Computed values

| formula | symmetry | case | theory | remark | equilibrium activation energy of diffusion by Si vacancies, from its most stable site (W-rich) [eV] | equilibrium activation energy of diffusion by Si vacancies, from its most stable site (Si-rich) [eV] |
|---|---|---|---|---|---|---|
| WSi2 | I4/mmm, No. 139 | Al impurity, element-rich limits at μi = μi(pure element) or where a vacancy formation energy reaches zero, other compounds neglected | r2SCAN | this method missed its lab check; may not be converged with the cell's size; this route is in doubt | 2.42 | 2.89 |